Relaxed structures from a DFT study of interstitial Mo in MgZn7Se8 (F-43m)

They can include metastable forms and reference structures, such as a clean host or a free molecule. Learned potentials proposed many of the starting structures, and made any amorphous part.

A periodic cell (Mg4MoSe32Zn28), relaxed in r2SCAN:
65
Lattice="0 11.4043 0 -11.4043 0 0 0 0 11.4043" pbc="T T T"
Zn -8.589 2.841 0.016
Mg -5.719 5.702 0.017
Zn -2.881 8.55 0.025
Se -9.977 1.444 1.446
Se -4.234 1.404 1.387
Se -7.187 4.236 1.443
Se -1.436 4.295 1.425
Se -10.017 7.186 1.381
Se -7.13 9.988 1.427
Se -4.264 7.158 1.477
Se -1.476 9.951 1.458
Zn -8.573 0.014 2.834
Zn -5.609 2.779 2.78
Zn -11.399 2.863 2.827
Zn -8.648 5.812 2.78
Zn -2.841 0 2.875
Zn -2.868 5.712 2.863
Zn -5.72 8.545 2.86
Zn -0.02 8.58 2.863
Se -7.158 1.431 4.227
Se -9.992 4.27 4.231
Se -1.463 7.176 4.243
Se -4.252 9.953 4.239
Se -1.425 1.447 4.274
Mo -7.163 4.26 4.292
Se -4.251 4.27 4.303
Se -7.156 7.166 4.304
Se -9.986 9.99 4.28
Mg -5.699 0.014 5.705
Zn -0.024 0.002 5.682
Zn -2.858 2.832 5.735
Mg -0.005 5.722 5.71
Zn -8.586 8.565 5.736
Zn -2.84 8.585 5.686
Zn -8.638 2.788 5.803
Zn -5.628 5.793 5.789
Se -1.434 10 7.133
Se -10.013 1.404 7.162
Se -4.246 1.451 7.184
Se -7.123 4.309 7.176
Se -1.465 4.256 7.169
Se -9.975 7.182 7.182
Se -4.236 7.183 7.162
Se -7.166 9.963 7.165
Zn -8.532 0.007 8.577
Zn -5.686 2.871 8.556
Zn -0.014 2.881 8.572
Zn -8.572 5.738 8.56
Zn -2.844 5.706 8.576
Zn -5.72 8.578 8.566
Zn -0.025 8.573 8.568
Zn -2.863 11.401 8.579
Se -1.462 1.47 9.94
Se -9.948 9.959 9.939
Se -7.129 1.452 9.982
Se -9.986 4.293 9.984
Se -4.243 4.262 9.956
Se -7.16 7.176 9.951
Se -1.443 7.153 9.99
Se -4.286 9.982 9.994
Zn -5.728 0.004 11.396
Zn -2.834 2.877 11.389
Zn -0.028 5.707 11.393
Zn -8.54 8.585 11.388
Mg -0.022 11.398 11.392

A periodic cell (Mg4MoSe32Zn28, charge +1, net moment 1 μB), relaxed in r2SCAN with forces of up to 0.14 eV/Å left:
65
Lattice="0 11.4043 0 -11.4043 0 0 0 0 11.4043" pbc="T T T"
Mg -5.695 5.694 0.027
Zn -0.007 5.683 -0.001
Se -4.366 1.443 1.446
Mo -1.485 1.447 1.447
Se -7.203 4.228 1.438
Se -9.987 7.129 1.414
Se -7.155 9.986 1.42
Se -1.398 9.976 1.405
Se -10.083 1.455 1.46
Se -1.413 4.249 1.49
Se -4.221 7.177 1.456
Zn -8.517 5.753 2.819
Zn -5.718 8.553 2.825
Zn -8.62 11.375 2.847
Zn -5.765 2.894 2.892
Zn -2.887 5.706 2.892
Zn -11.376 8.563 2.858
Zn -2.966 11.299 2.904
Zn -11.27 3.034 3.038
Se -7.21 1.446 4.223
Se -1.454 7.174 4.227
Se -1.405 1.493 4.252
Se -9.827 4.338 4.328
Se -4.316 4.294 4.293
Se -7.105 7.142 4.264
Se -4.262 9.903 4.277
Se -9.979 9.961 4.298
Mg -5.696 0.037 5.686
Zn -2.885 2.89 5.707
Zn -5.719 5.724 5.728
Mg -0.017 5.724 5.717
Zn -8.524 8.539 5.71
Zn -2.82 8.539 5.728
Zn -11.402 11.4 5.682
Zn -8.52 2.827 5.753
Se -9.989 1.421 7.121
Se -7.107 4.269 7.142
Se -9.917 7.142 7.148
Se -4.255 7.128 7.125
Se -7.12 9.948 7.127
Se -1.41 9.987 7.13
Se -4.221 1.457 7.175
Se -1.45 4.23 7.167
Zn -8.513 0.007 8.494
Zn -2.817 5.725 8.534
Zn -11.39 8.516 8.518
Zn -5.709 8.531 8.531
Zn -5.718 2.825 8.555
Zn -11.388 2.85 8.565
Zn -8.533 5.692 8.555
Zn -2.862 11.364 8.571
Se -9.818 9.848 9.835
Se -4.259 4.281 9.897
Se -7.126 7.131 9.941
Se -7.158 1.428 9.982
Se -1.409 1.4 9.976
Se -9.991 4.288 9.968
Se -1.413 7.134 9.98
Se -4.301 9.969 9.972
Mg -11.266 11.23 11.226
Zn -2.985 2.896 11.301
Zn -8.624 2.843 11.39
Zn -8.516 8.503 11.4
Zn -2.855 8.57 11.372
Zn -5.737 11.382 11.375

A periodic cell (Mg8MoSe64Zn56, charge +2, net moment 2 μB), relaxed in r2SCAN:
129
Lattice="-11.4043 0 11.4043 0 11.4043 11.4043 -11.4043 11.4043 0" pbc="T T T"
Zn -2.841 2.838 0.013
Mg -5.699 5.7 0.013
Zn -8.565 8.562 0.014
Zn -0.019 2.822 2.812
Zn -8.582 11.387 2.812
Zn -5.705 2.854 2.856
Zn -8.551 5.701 2.855
Zn -2.857 5.711 2.857
Zn -5.695 8.548 2.857
Se -4.273 4.278 4.274
Se -7.125 7.13 4.275
Se -9.966 9.98 4.274
Se -12.826 12.841 4.274
Mg -5.703 0.004 5.703
Zn -8.549 2.855 5.698
Zn -2.859 2.861 5.704
Mg -11.397 5.697 5.704
Zn -5.702 5.704 5.7
Mg 0 5.711 5.713
Zn -8.544 8.547 5.704
Zn -14.218 8.588 5.666
Zn -2.85 8.554 5.709
Zn -11.424 11.384 5.668
Mg -5.691 11.402 5.712
Zn -8.639 14.178 5.906
Se -7.127 4.276 7.129
Se -4.273 7.129 7.126
Se -12.821 9.985 7.119
Se -9.941 7.16 7.159
Se -7.153 9.946 7.157
Se -10.024 12.779 7.182
Se -15.648 12.867 7.159
Se -12.861 15.654 7.157
Zn -5.699 2.859 8.544
Zn -8.546 5.707 8.546
Zn -11.393 8.557 8.536
Zn -14.253 11.416 8.537
Zn -8.561 0.006 8.553
Zn -14.225 5.677 8.581
Zn -2.855 5.716 8.554
Zn -5.689 8.549 8.554
Zn -17.131 8.583 8.582
Zn -0.017 8.572 8.571
Zn -8.515 11.383 8.579
Zn -2.834 11.389 8.571
Zn -5.651 14.209 8.603
Zn -11.427 14.291 8.579
Zn -8.602 17.162 8.606
Se -9.95 9.958 9.929
Se -12.846 12.855 9.931
Se -9.964 4.273 9.985
Se -12.829 7.14 9.966
Se -7.151 7.15 9.953
Se -15.667 9.977 9.966
Se -4.274 9.976 9.983
Se -18.533 12.842 9.985
Se -7.123 12.827 9.995
Se -15.655 15.653 9.951
Se -9.98 15.684 9.994
Se -12.831 18.532 9.983
Zn -8.514 8.608 11.348
Zn -14.2 14.292 11.348
Zn -11.442 5.677 11.357
Zn -14.26 8.551 11.406
Zn -2.837 8.568 11.393
Zn -17.132 11.367 11.358
Mg -11.395 11.41 11.407
Zn -5.685 11.397 11.42
Mg -0.015 11.386 11.393
Zn -19.979 14.233 11.408
Zn -8.552 14.259 11.424
Mg -17.104 17.104 11.419
Zn -11.413 17.123 11.422
Se -10.068 7.235 12.714
Se -15.569 12.736 12.717
Se -12.824 4.283 12.836
Se -18.524 9.982 12.837
Se -7.128 9.971 12.844
Se -4.272 12.83 12.837
Se -12.837 15.678 12.845
Se -9.977 18.534 12.838
Se -15.647 18.566 12.848
Se -15.642 7.165 12.865
Se -12.86 9.946 12.852
Se -21.359 12.854 12.856
Se -9.947 12.861 12.872
Se -7.159 15.649 12.868
Se -12.864 21.347 12.871
Se -18.566 15.637 12.973
Zn -8.733 5.902 14.081
Zn -16.908 14.067 14.081
Zn -5.675 8.555 14.221
Zn -2.855 11.405 14.249
Zn -14.255 17.135 14.222
Zn -11.438 8.592 14.283
Zn -14.216 11.37 14.284
Zn -8.552 11.416 14.264
Zn -11.396 14.258 14.264
Zn -11.405 19.952 14.251
Se -18.528 12.92 15.597
Se -9.944 15.647 15.649
Se -21.29 15.682 15.598
Se -12.869 18.548 15.646
Se -15.66 21.341 15.644
Se -12.854 7.158 15.651
Se -15.648 9.951 15.65
Se -9.969 9.969 15.687
Se -12.838 12.838 15.688
Se -7.158 12.861 15.65
Mo -18.564 15.645 15.713
Se -15.769 15.662 15.665
Se -18.546 18.444 15.669
Zn -11.4 11.409 17.118
Zn -14.259 14.226 17.14
Zn -19.988 19.958 17.141
Zn -16.993 17.222 17.3
Se -12.828 9.98 18.532
Se -9.974 12.832 18.533
Se -15.646 12.845 18.577
Se -12.869 15.641 18.559
Se -18.501 15.715 18.583
Se -21.367 18.568 18.577
Se -15.602 18.606 18.596
Se -18.569 21.343 18.559
Zn -11.399 14.247 19.958
Se -12.859 12.864 21.352
Se -15.636 15.647 21.364
Se -18.561 18.573 21.366
Se -21.345 21.351 21.351

A periodic cell (Mg8MoSe64Zn56), relaxed in r2SCAN:
129
Lattice="-11.4043 0 11.4043 0 11.4043 11.4043 -11.4043 11.4043 0" pbc="T T T"
Mg -0.01 0.005 0.011
Zn -2.861 2.86 0.011
Mg -5.714 5.705 0.015
Zn -8.569 8.567 0.017
Zn -8.545 5.716 2.831
Zn -5.725 8.534 2.829
Zn -2.861 0.011 2.861
Zn -0.011 2.861 2.861
Zn -2.857 5.711 2.857
Zn -11.422 8.567 2.87
Zn -8.569 11.421 2.87
Se -4.277 4.27 4.278
Se -7.13 7.12 4.277
Se -9.988 9.984 4.29
Se -12.836 12.834 4.287
Mg -5.712 0.008 5.713
Zn -8.54 2.825 5.722
Zn -5.701 5.698 5.701
Mg -0.014 5.705 5.715
Zn -2.829 8.534 5.724
Zn -14.275 8.575 5.724
Zn -8.557 8.554 5.699
Zn -11.412 11.411 5.716
Zn -14.26 14.257 5.717
Zn -8.576 14.273 5.725
Se -7.128 4.269 7.129
Se -9.941 7.133 7.138
Se -4.276 7.12 7.131
Se -7.139 9.935 7.14
Se -12.839 9.985 7.146
Se -9.99 12.835 7.147
Se -15.635 12.848 7.181
Se -12.855 15.628 7.184
Zn -5.722 2.825 8.54
Zn -2.831 5.716 8.544
Zn -11.419 8.516 8.519
Zn -8.518 11.418 8.518
Zn -8.571 0.013 8.57
Zn -11.422 2.867 8.568
Zn -14.277 5.723 8.576
Zn -8.556 5.697 8.557
Zn -17.129 8.572 8.575
Zn -5.699 8.554 8.557
Zn -0.017 8.567 8.569
Zn -14.245 11.403 8.608
Zn -2.87 11.421 8.569
Zn -11.407 14.24 8.61
Zn -5.726 14.273 8.576
Zn -8.574 17.128 8.573
Se -9.835 9.831 9.836
Se -7.137 7.133 9.942
Se -15.677 15.669 9.904
Se -9.988 4.284 9.988
Se -12.84 7.14 9.99
Se -15.701 9.992 9.998
Se -4.289 9.984 9.989
Se -18.548 12.838 9.996
Se -12.813 12.811 10.028
Se -7.147 12.836 9.991
Se -9.996 15.697 9.996
Se -12.845 18.544 9.995
Mg -11.257 11.252 11.258
Zn -8.568 2.867 11.422
Zn -11.413 5.713 11.412
Zn -8.518 8.516 11.419
Zn -14.249 8.601 11.407
Zn -2.87 8.566 11.422
Zn -17.114 11.418 11.427
Zn -5.717 11.411 11.412
Zn -8.611 14.24 11.408
Zn -14.354 14.349 11.361
Mg -17.105 17.098 11.434
Zn -11.422 17.113 11.423
Se -12.838 4.282 12.838
Se -9.99 7.141 12.84
Se -18.55 9.988 12.847
Se -12.815 10.019 12.813
Se -7.146 9.986 12.839
Se -10.03 12.813 12.815
Se -4.286 12.834 12.837
Se -9.994 18.544 12.846
Se -15.636 7.173 12.855
Se -21.363 12.87 12.873
Se -15.747 12.864 12.872
Mo -12.88 12.873 12.879
Se -7.183 15.628 12.856
Se -18.592 15.666 12.885
Se -12.866 15.742 12.867
Se -15.672 18.586 12.882
Se -12.875 21.358 12.875
Zn -11.408 8.602 14.248
Zn -8.609 11.404 14.245
Zn -8.577 5.723 14.276
Zn -5.725 8.575 14.275
Zn -17.138 14.289 14.297
Zn -5.717 14.257 14.26
Zn -14.293 17.135 14.294
Zn -14.358 11.347 14.355
Zn -11.364 14.35 14.358
Se -12.855 7.173 15.636
Se -7.18 12.848 15.635
Se -15.678 9.89 15.679
Se -9.999 9.992 15.701
Se -18.59 12.877 15.674
Se -12.875 12.865 15.748
Se -21.366 15.655 15.66
Se -15.712 15.708 15.711
Se -9.903 15.669 15.679
Se -18.556 18.553 15.701
Se -12.881 18.586 15.673
Se -15.658 21.364 15.659
Zn -8.576 8.573 17.128
Mg -17.104 11.426 17.105
Zn -11.427 11.419 17.114
Zn -14.299 14.291 17.139
Zn -17.133 17.133 17.133
Mg -11.433 17.099 17.106
Se -9.996 12.838 18.549
Se -12.847 9.988 18.55
Se -15.674 12.877 18.591
Se -18.556 15.697 18.556
Se -12.885 15.667 18.592
Se -21.372 18.576 18.578
Se -15.7 18.552 18.556
Se -18.582 21.366 18.581
Se -12.873 12.869 21.364
Se -15.66 15.655 21.367
Se -18.578 18.575 21.372
Se -21.361 21.356 21.362

A periodic cell (Mg8MoSe64Zn56, charge +1, net moment 1 μB), relaxed in r2SCAN:
129
Lattice="-11.4043 0 11.4043 0 11.4043 11.4043 -11.4043 11.4043 0" pbc="T T T"
Zn -2.849 2.845 0.008
Mg -5.703 5.701 0.005
Zn -8.562 8.563 0.013
Zn -2.856 0.006 2.848
Zn -0.022 2.829 2.832
Zn -11.404 8.553 2.849
Zn -8.569 11.413 2.846
Zn -5.708 2.856 2.857
Zn -8.554 5.703 2.856
Zn -2.861 5.712 2.857
Zn -5.702 8.553 2.853
Se -4.281 4.28 4.279
Se -7.128 7.129 4.278
Se -9.972 9.977 4.278
Se -12.841 12.835 4.284
Mg -5.706 0.004 5.707
Zn -8.552 2.858 5.704
Zn -2.865 2.861 5.711
Mg -11.401 5.698 5.706
Zn -5.707 5.705 5.706
Mg -0.002 5.715 5.711
Zn -8.551 8.549 5.708
Zn -14.233 8.575 5.681
Zn -2.857 8.558 5.712
Zn -11.428 11.383 5.681
Zn -8.646 14.195 5.846
Se -7.131 4.277 7.134
Se -4.279 7.128 7.131
Se -12.833 9.979 7.131
Se -9.942 7.156 7.165
Se -7.152 9.944 7.158
Se -10.022 12.784 7.173
Se -15.658 12.87 7.168
Se -12.872 15.658 7.164
Zn -11.4 8.552 8.544
Zn -14.262 11.416 8.544
Zn -8.564 0.018 8.565
Zn -11.398 2.847 8.562
Zn -5.707 2.86 8.558
Zn -14.235 5.68 8.57
Zn -8.551 5.704 8.558
Zn -2.864 5.713 8.563
Zn -5.697 8.549 8.56
Zn -17.13 8.575 8.57
Zn -0.016 8.571 8.571
Zn -8.528 11.384 8.574
Zn -2.84 11.396 8.572
Zn -5.672 14.228 8.584
Zn -11.427 14.283 8.572
Zn -8.584 17.142 8.585
Se -9.952 9.949 9.936
Se -12.856 12.855 9.936
Se -9.962 4.268 9.995
Se -12.835 7.133 9.969
Se -7.15 7.147 9.959
Se -15.676 9.975 9.967
Se -4.278 9.977 9.985
Se -18.539 12.848 9.996
Se -7.131 12.829 9.991
Se -15.663 15.656 9.959
Se -9.986 15.684 9.991
Se -12.835 18.533 9.985
Zn -11.436 5.679 11.371
Zn -14.265 8.549 11.402
Zn -8.525 8.589 11.368
Zn -2.846 8.564 11.402
Zn -17.134 11.372 11.367
Mg -11.4 11.408 11.403
Zn -5.696 11.408 11.412
Mg -0.01 11.394 11.4
Zn -14.215 14.287 11.362
Zn -8.557 14.261 11.416
Mg -17.113 17.099 11.447
Zn -11.412 17.117 11.417
Zn -19.962 14.253 11.45
Se -10.055 7.208 12.743
Se -15.585 12.741 12.726
Se -12.838 4.281 12.835
Se -12.865 9.945 12.846
Se -18.534 9.985 12.84
Se -7.132 9.988 12.835
Se -4.279 12.835 12.837
Se -12.833 15.682 12.839
Se -9.978 18.533 12.836
Se -15.651 7.165 12.864
Se -21.362 12.855 12.866
Se -9.952 12.864 12.866
Se -7.162 15.65 12.868
Se -15.644 18.572 12.861
Se -12.865 21.35 12.87
Se -18.552 15.636 12.981
Zn -16.899 14.079 14.147
Zn -8.715 5.892 14.182
Zn -5.678 8.576 14.232
Zn -14.256 17.127 14.243
Zn -11.436 8.585 14.275
Zn -14.224 11.375 14.274
Zn -8.558 11.419 14.263
Zn -11.4 14.26 14.259
Se -15.648 9.946 15.648
Se -18.525 12.898 15.611
Se -21.353 15.672 15.613
Se -12.861 18.559 15.649
Se -12.868 7.166 15.653
Se -9.987 9.987 15.685
Se -12.83 12.831 15.681
Se -7.162 12.866 15.654
Se -15.698 15.647 15.652
Se -9.946 15.647 15.651
Mo -18.547 15.673 15.7
Se -18.556 18.552 15.657
Se -15.649 21.357 15.652
Zn -8.583 8.573 17.131
Mg -17.096 11.412 17.11
Zn -11.408 11.415 17.12
Zn -14.255 14.23 17.125
Zn -17.035 17.207 17.211
Se -12.833 9.981 18.537
Se -9.977 12.837 18.537
Se -15.642 12.852 18.579
Se -12.862 15.638 18.563
Se -18.523 15.692 18.597
Se -21.363 18.576 18.579
Se -15.637 18.574 18.573
Se -18.575 21.361 18.572
Se -12.861 12.865 21.356
Se -15.641 15.648 21.362
Se -18.567 18.575 21.365
Se -21.348 21.353 21.355

A periodic cell (Mg8MoSe64Zn56, charge +3, net moment 3 μB), relaxed in r2SCAN:
129
Lattice="-11.4043 0 11.4043 0 11.4043 11.4043 -11.4043 11.4043 0" pbc="T T T"
Mg -5.703 5.697 0.012
Zn -0.04 2.803 2.799
Zn -8.603 11.365 2.799
Zn -5.709 2.858 2.856
Zn -8.547 5.697 2.856
Zn -2.871 5.707 2.859
Zn -5.7 8.534 2.858
Se -4.278 4.276 4.274
Se -7.127 7.124 4.275
Se -9.966 9.978 4.28
Se -12.827 12.842 4.28
Mg -5.703 0.011 5.698
Zn -8.545 2.859 5.692
Zn -2.872 2.862 5.703
Mg -11.39 5.697 5.699
Zn -5.704 5.7 5.697
Mg -0.017 5.722 5.722
Zn -8.544 8.534 5.703
Zn -2.855 8.549 5.712
Zn -14.209 8.599 5.665
Zn -11.447 11.363 5.665
Mg -5.68 11.385 5.722
Zn -8.728 14.085 5.921
Se -7.127 4.277 7.124
Se -4.277 7.124 7.123
Se -12.83 9.979 7.136
Se -9.943 7.16 7.158
Se -7.16 9.944 7.153
Se -10.074 12.729 7.229
Se -15.648 12.865 7.157
Se -12.863 15.647 7.152
Zn -5.699 2.863 8.529
Zn -8.542 5.709 8.531
Zn -2.855 5.717 8.545
Zn -11.392 8.55 8.54
Zn -5.688 8.55 8.545
Zn -14.262 11.42 8.543
Zn -14.209 5.668 8.598
Zn -17.141 8.599 8.598
Zn -0.024 8.578 8.575
Zn -8.513 11.359 8.597
Zn -2.827 11.381 8.575
Zn -5.642 14.196 8.585
Zn -11.451 14.294 8.598
Zn -8.617 17.171 8.589
Se -7.158 7.154 9.944
Se -9.954 9.945 9.944
Se -12.861 12.853 9.946
Se -15.653 15.648 9.942
Se -9.966 4.282 9.977
Se -12.828 7.14 9.976
Se -15.67 9.98 9.976
Se -4.279 9.978 9.977
Se -18.525 12.842 9.978
Se -7.127 12.838 9.976
Se -9.969 15.679 9.976
Se -12.829 18.527 9.978
Zn -8.601 2.805 11.361
Zn -11.448 5.668 11.358
Mg -5.68 5.721 11.385
Zn -14.265 8.548 11.412
Zn -8.512 8.6 11.355
Zn -2.827 8.577 11.379
Zn -17.142 11.363 11.36
Mg -11.398 11.408 11.408
Zn -5.683 11.412 11.407
Mg -0.015 11.385 11.386
Zn -2.852 14.241 11.41
Zn -14.21 14.296 11.355
Zn -8.549 14.262 11.424
Zn -11.398 17.126 11.408
Zn -8.566 19.955 11.41
Se -10.077 7.229 12.727
Se -15.578 12.729 12.732
Se -12.828 4.282 12.84
Se -18.526 9.978 12.84
Se -7.128 9.978 12.836
Se -4.277 12.835 12.834
Se -12.831 15.68 12.837
Se -9.971 18.529 12.835
Se -15.641 18.573 12.835
Se -15.648 7.16 12.863
Se -12.863 9.946 12.851
Se -21.354 12.858 12.855
Se -9.946 12.864 12.861
Se -7.159 15.648 12.865
Se -12.862 21.349 12.87
Se -18.562 15.644 12.966
Zn -8.728 5.923 14.081
Zn -16.889 14.078 14.08
Zn -5.642 8.592 14.192
Zn -2.852 11.414 14.239
Zn -14.219 17.17 14.191
Zn -11.396 19.955 14.239
Zn -11.452 8.6 14.292
Zn -14.209 11.359 14.293
Zn -8.547 11.431 14.257
Zn -11.382 14.263 14.257
Se -12.862 7.153 15.647
Se -15.653 9.943 15.646
Se -7.157 12.864 15.649
Se -18.566 12.965 15.647
Se -21.245 15.644 15.648
Se -9.941 15.648 15.647
Se -12.861 18.557 15.648
Se -15.652 21.35 15.646
Se -9.969 9.978 15.676
Se -12.83 12.839 15.677
Mo -18.532 15.677 15.676
Se -15.766 15.684 15.678
Se -18.526 18.444 15.683
Zn -11.399 11.412 17.122
Zn -8.614 8.593 17.163
Zn -14.221 14.199 17.161
Zn -16.923 17.292 17.289
Se -18.531 15.683 18.446
Se -12.828 9.978 18.526
Se -9.971 12.835 18.528
Se -15.638 12.837 18.571
Se -12.862 15.647 18.558
Se -21.375 18.575 18.569
Se -15.581 18.627 18.63
Se -18.563 21.349 18.558
Zn -8.567 11.414 19.953
Zn -11.397 14.241 19.953
Se -12.861 12.869 21.35
Se -15.652 15.646 21.348
Se -21.34 21.348 21.348
Se -18.562 18.557 21.35

A periodic cell (Mg8MoSe64Zn56), relaxed in r2SCAN:
129
Lattice="-11.4043 0 11.4043 0 11.4043 11.4043 -11.4043 11.4043 0" pbc="T T T"
Zn -2.855 2.847 0.006
Zn -8.557 8.551 0.006
Zn -11.399 14.24 2.847
Zn -5.706 2.851 2.856
Zn -8.556 5.702 2.855
Zn -2.853 5.703 2.855
Zn -5.704 8.552 2.853
Se -4.279 4.273 4.28
Se -7.13 7.125 4.28
Se -9.98 9.97 4.276
Se -12.839 12.826 4.278
Zn -8.555 2.85 5.705
Zn -2.856 2.85 5.706
Zn -5.705 5.701 5.705
Zn -14.241 8.566 5.687
Zn -8.557 8.552 5.706
Zn -2.855 8.55 5.708
Zn -11.424 11.385 5.685
Mg -5.703 11.41 5.705
Mg -11.398 17.105 5.711
Zn -8.638 14.175 5.808
Se -7.131 4.273 7.132
Se -4.279 7.124 7.132
Se -12.833 9.974 7.136
Se -9.948 7.156 7.163
Se -7.159 9.939 7.162
Se -10.022 12.782 7.177
Se -15.652 12.859 7.163
Se -12.869 15.648 7.164
Zn -8.559 0 8.557
Zn -5.704 2.85 8.555
Zn -14.241 5.683 8.572
Zn -8.556 5.702 8.557
Zn -2.855 5.703 8.556
Zn -11.403 8.549 8.553
Zn -5.702 8.55 8.556
Zn -17.127 8.567 8.573
Zn -0.012 8.559 8.564
Zn -14.26 11.407 8.553
Zn -8.535 11.385 8.575
Zn -2.853 11.401 8.561
Zn -5.701 14.248 8.55
Zn -11.424 14.273 8.575
Zn -8.571 17.119 8.557
Se -7.157 7.153 9.949
Se -9.95 9.941 9.949
Se -12.863 12.854 9.95
Se -15.651 15.646 9.946
Se -9.978 4.267 9.979
Se -12.832 7.127 9.982
Se -15.678 9.973 9.98
Se -4.28 9.975 9.983
Se -18.537 12.826 9.977
Se -7.128 12.828 9.989
Se -9.983 15.68 9.989
Se -12.836 18.528 9.985
Zn -11.423 5.681 11.39
Zn -14.261 8.549 11.41
Zn -8.535 8.57 11.39
Zn -2.854 8.555 11.406
Zn -17.127 11.385 11.389
Mg -11.401 11.402 11.411
Zn -5.703 11.404 11.411
Mg -0.014 11.388 11.398
Zn -19.969 14.238 11.417
Zn -14.237 14.272 11.389
Zn -8.557 14.255 11.411
Mg -17.104 17.102 11.418
Zn -11.407 17.107 11.412
Mg -5.704 17.102 11.406
Se -12.836 4.268 12.837
Se -10.02 7.166 12.792
Se -18.539 9.972 12.835
Se -7.127 9.979 12.838
Se -15.635 12.781 12.79
Se -4.279 12.828 12.836
Se -18.566 15.636 12.845
Se -12.829 15.68 12.836
Se -9.98 18.529 12.836
Se -15.651 7.156 12.866
Se -12.864 9.941 12.862
Se -21.368 12.847 12.853
Se -9.947 12.86 12.868
Se -7.163 15.645 12.868
Se -15.648 18.567 12.861
Se -12.869 21.344 12.869
Zn -8.633 5.797 14.182
Zn -19.972 11.414 14.248
Zn -17.008 14.172 14.176
Zn -14.266 17.113 14.25
Zn -11.423 8.57 14.278
Zn -14.237 11.384 14.277
Zn -8.555 11.406 14.261
Zn -2.856 11.403 14.258
Zn -11.405 14.255 14.259
Zn -17.101 19.949 14.256
Zn -11.407 19.954 14.258
Se -18.57 12.84 15.643
Se -12.861 18.559 15.648
Se -15.649 21.35 15.649
Se -12.867 7.156 15.657
Se -15.651 9.939 15.654
Se -9.982 9.981 15.689
Se -12.828 12.827 15.688
Se -7.162 12.86 15.654
Se -21.377 15.641 15.651
Se -9.946 15.644 15.651
Mo -18.549 15.673 15.678
Se -15.654 15.68 15.683
Se -18.536 18.564 15.694
Zn -11.407 11.405 17.114
Zn -14.265 14.244 17.117
Mg -11.408 17.101 17.109
Zn -19.973 19.957 17.126
Mg -17.109 22.802 17.11
Zn -17.034 17.183 17.186
Se -12.837 9.976 18.538
Se -9.98 12.827 18.537
Se -15.65 12.854 18.573
Se -12.861 15.639 18.569
Se -18.539 15.69 18.571
Se -21.365 18.571 18.577
Se -15.643 18.565 18.575
Se -18.571 21.353 18.572
Zn -11.406 14.25 19.961
Se -12.868 12.86 21.353
Se -15.649 15.64 21.357
Se -18.57 18.563 21.36
Se -21.351 21.344 21.353

A periodic cell (Mg4MoSe32Zn28, charge +3, net moment 3 μB), relaxed in r2SCAN with forces of up to 0.12 eV/Å left:
65
Lattice="0 11.4043 0 -11.4043 0 0 0 0 11.4043" pbc="T T T"
Mg -5.68 5.697 0.037
Se -4.27 1.424 1.414
Se -7.197 4.239 1.449
Se -1.413 4.279 1.421
Se -9.97 7.22 1.426
Mo -9.969 9.976 1.445
Se -7.205 9.978 1.435
Se -1.32 9.979 1.44
Se -9.956 1.343 1.459
Se -4.221 7.211 1.456
Zn -5.666 2.9 2.817
Zn -2.892 5.672 2.825
Zn -2.845 0.062 2.883
Zn -0.056 2.86 2.897
Zn -8.507 5.688 2.9
Zn -5.676 8.509 2.909
Zn -8.365 0.179 3.043
Zn -0.186 8.38 3.036
Se -9.948 4.238 4.214
Se -9.969 9.989 4.2
Se -4.221 9.961 4.209
Se -1.44 1.448 4.298
Se -7.064 1.577 4.336
Se -4.289 4.298 4.266
Se -7.116 7.123 4.29
Se -1.567 7.079 4.34
Zn -0.052 0.059 5.733
Zn -8.587 2.892 5.747
Zn -2.885 2.889 5.712
Mg -11.365 5.698 5.724
Zn -5.689 5.694 5.729
Zn -8.503 8.508 5.731
Zn -2.89 8.594 5.749
Mg -5.679 11.381 5.722
Se -9.994 1.43 7.144
Se -4.272 1.487 7.135
Se -7.144 4.296 7.123
Se -1.478 4.289 7.127
Se -4.288 7.155 7.123
Se -1.416 10.001 7.144
Se -9.952 7.209 7.185
Se -7.198 9.967 7.176
Zn -2.912 0.024 8.507
Zn -5.701 2.887 8.527
Zn -0.013 2.937 8.5
Zn -8.587 5.672 8.525
Zn -2.886 5.703 8.525
Zn -5.668 8.602 8.519
Zn -8.529 0.057 8.567
Zn -0.055 8.532 8.568
Se -1.594 1.618 9.804
Se -7.064 7.082 9.839
Se -4.273 4.28 9.93
Se -7.111 1.446 9.966
Se -9.987 4.281 9.997
Se -1.441 7.119 9.967
Se -4.267 10.001 9.992
Se -9.956 9.966 10.079
Mg -0.199 0.243 11.185
Zn -8.375 8.373 11.227
Zn -5.692 0.049 11.363
Zn -8.526 2.844 11.358
Zn -2.91 2.915 11.4
Zn -0.052 5.689 11.36
Zn -2.842 8.534 11.353
